Q: What does r²SCAN with HSE06 band edges give for Ge(110) covered by TaGe2?
A: The electron barrier is 0.549 eV and the hole barrier is 0.104 eV.

Q: What does r²SCAN with hybrid band edges give for amorphous AlBO3 on GaN (remark: a learned potential made the glass; this method failed a lab check: barrier for electrons)?
A: The electron barrier is 3.59 eV.

Q: What does r²SCAN+rVV10 with HSE06 band edges give for a C(0001) [P63/mmc] contact to MgBr2(0001) [P-3m1] (remark: this method failed a lab check: a barrier's change between two metals on one substrate)?
A: The electron barrier is 2.19 eV and the hole barrier is 3.27 eV.

Q: What does r²SCAN+rVV10 with HSE06 band edges give for a Na(111) [Im-3m] contact to CdCl2(0001) [R-3m] (remark: this method failed a lab check: a barrier's change between two metals on one substrate)?
A: The electron barrier is -0.0315 eV and the hole barrier is 4.89 eV.

Q: What does r²SCAN+rVV10 with HSE06 band edges give for a Mo(111) [Im-3m] contact to PbTi3O7(001) [P21/m] (remark: this method failed a lab check: a barrier's change between two metals on one substrate)?
A: The electron barrier is 0.476 eV and the hole barrier is 2.81 eV.

Q: What does r²SCAN with HSE06 band edges give for V on GaP(110) (remark: this method failed a lab check: a barrier's change between two contacts on one III–V crystal; this method failed a lab check: a barrier's change between two nitrides or other such compounds on Si or Ge)?
A: The electron barrier is 1.10 eV and the hole barrier is 1.14 eV.

Q: What does r²SCAN+rVV10 with HSE06 band edges give for a W(110) [Im-3m] contact to ScPO4(110) [I41/amd] (remark: this method failed a lab check: a barrier's change between two metals on one substrate)?
A: The electron barrier is 1.86 eV and the hole barrier is 4.85 eV.

Q: What does r²SCAN+rVV10 with HSE06 band edges give for a MoTe2(001) [P21/m] contact to CdSe(110) [F-43m], fit 2 (remark: this method failed a lab check: a barrier's change between two metals on one substrate)?
A: The electron barrier is 0.200 eV and the hole barrier is 1.19 eV.

Task: estimate the r²SCAN+rVV10 with HSE06 band edges result for MoSi2N4 monolayer/TiS2 (remark: this method failed a lab check: a barrier's change between two contacts, against spectra).
Answer: electron barrier 1.94 eV and hole barrier 0.439 eV

Task: estimate the r²SCAN+rVV10 with HSE06 band edges result for a MoC(10-10) [P-6m2] contact to In2O3(110) [Ia-3] (remark: this method failed a lab check: a barrier's change between two metals on one substrate).
Answer: electron barrier -0.292 eV and hole barrier 2.90 eV

Q: What does r²SCAN+rVV10 with HSE06 band edges give for a Zr(0001) [P63/mmc] contact to BAs(111)A [F-43m], fit 3 (remark: this method failed a lab check: a barrier's change between two metals on one substrate)?
A: The electron barrier is 0.833 eV and the hole barrier is 0.921 eV.

Q: What does r²SCAN with HSE06 band edges give for SiGe(110) covered by Ca5Si3?
A: The electron barrier is 0.743 eV and the hole barrier is 0.291 eV.

Task: estimate the r²SCAN with HSE06 band edges result for AlAs(110) covered by Ag (remark: this method failed a lab check: a barrier's change between two contacts on one III–V crystal; this method failed a lab check: a barrier's change between two nitrides or other such compounds on Si or Ge).
Answer: electron barrier 0.998 eV and hole barrier 0.994 eV

Task: estimate the r²SCAN+rVV10 with HSE06 band edges result for I4/mmm MoSi2(001) on P63mc Al4SiC4(10-10) (remark: this method failed a lab check: a barrier's change between two metals on one substrate).
Answer: electron barrier 0.885 eV and hole barrier 1.05 eV

Q: What does r²SCAN+rVV10 with HSE06 band edges give for monolayer TiS3 on Pt(111) (remark: this method failed a lab check: a barrier's change between two contacts, against spectra)?
A: The electron barrier is 0.211 eV and the hole barrier is 0.904 eV.

Q: What does r²SCAN+rVV10 with HSE06 band edges give for a CoGa(110) [Pm-3m] contact to CaO(100) [Fm-3m] (remark: this method failed a lab check: a barrier's change between two metals on one substrate)?
A: The electron barrier is 3.24 eV and the hole barrier is 2.07 eV.

Task: estimate the r²SCAN with HSE06 band edges result for SiGe(100) covered by Tl (remark: this method failed a lab check: a barrier's change between two nitrides or other such compounds on Si or Ge).
Answer: electron barrier 0.850 eV and hole barrier 0.184 eV

Task: estimate the r²SCAN+rVV10 with HSE06 band edges result for Pnma NiSi(001) on P42/mnm ZnF2(100) (remark: this method failed a lab check: a barrier's change between two metals on one substrate).
Answer: electron barrier 1.64 eV and hole barrier 4.52 eV

Q: What does r²SCAN+rVV10 with HSE06 band edges give for a LaB6(111) [Pm-3m] contact to Li2S(111) [Fm-3m] (remark: this method failed a lab check: a barrier's change between two metals on one substrate)?
A: The electron barrier is 2.18 eV and the hole barrier is 2.14 eV.

Q: What does r²SCAN+rVV10 with HSE06 band edges give for Fm-3m NdSb(100) on Fm-3m CdO(100) (remark: this method failed a lab check: a barrier's change between two metals on one substrate; 4f levels left out)?
A: The electron barrier is -0.916 eV and the hole barrier is 1.79 eV.

Q: What does r²SCAN+rVV10 with HSE06 band edges give for a Ti(0001) [P63/mmc] contact to ZnSiN2(120) [Pna21] (remark: this method failed a lab check: a barrier's change between two metals on one substrate)?
A: The electron barrier is 2.22 eV and the hole barrier is 2.66 eV.

Q: What does r²SCAN+rVV10 with HSE06 band edges give for a TiN(100) [Fm-3m] contact to CaS(100) [Fm-3m] (remark: this method failed a lab check: a barrier's change between two metals on one substrate)?
A: The electron barrier is 0.674 eV and the hole barrier is 2.72 eV.

Q: What does r²SCAN with HSE06 band edges give for Si(111) covered by Bi?
A: The electron barrier is 0.628 eV and the hole barrier is 0.491 eV.

Task: estimate the r²SCAN with HSE06 band edges result for InP(110) covered by NiAs (remark: this method failed a lab check: a barrier's change between two contacts on one III–V crystal; this method failed a lab check: a barrier's change between two nitrides or other such compounds on Si or Ge).
Answer: electron barrier 0.296 eV and hole barrier 1.04 eV